r²SCAN+rVV10 predicts that the reaction SiH(NMe2)3 → SiH(NMe2)2* + NMe2* (dissociative adsorption) on clean α-quartz SiO2(0001) terminated with Si–O–Si bridges (cell area 1.44 nm²) (remark: not checked against measurements) has an adsorption energy before reaction (negative if bound) of -0.49 eV.